Calculated properties

At the HSE level, orthorhombic strontium silver oxide Sr5Ag2O8 (Immm, no. 71) shows a calculated minimum direct band gap of 2.95 eV.
According to r²SCAN, a (10-12) slab of hexagonal Zr2BSb (P63/mmc, no. 194) has a work function φ of 3.40 eV.
At the r2SCAN+rVV10 level, monoclinic lanthanum diarsenide (P21/c, no. 14) shows a max. principal κL (300 K, BTE, r2SCAN) of 5.16 W/m·K.
At the HSE06 with spin-orbit coupling where it matters, at 300 K level, tetragonal ZnSmAsO (P4/nmm, no. 129) (remark: without spin-orbit coupling) shows an n-type DOS effective mass md* at the HSE06 level of 0.77 mₑ.
At the phonons at Γ and the response to a field (r2SCAN) level, stillwellite-type BaBAsO5 shows a static permittivity entered in the AMSET transport calculation of 8.6 and an effective polar optical phonon energy of 43 meV.
According to r²SCAN, a (001) slab of tetragonal zinc hafnium oxide Zn2HfO4 (P4122, no. 91) has a surface energy γ of 1.21 J m-2.
At the r²SCAN level, hexagonal Ca4GdBi3 intermetallic (P-6c2, no. 188) shows a bulk modulus of 40 GPa.
According to r2SCAN+rVV10, triclinic Nb2O13Se4 (P1, no. 1) has a formation energy of -1.57 eV atom⁻¹.